DFT results

* CaZn2Sb2 (#38), (010) facet, t_film = 12.9 Å: LDA density of states N(E) averaged over approximately E_F ± 0.2 eV 0.090 states/eV per atom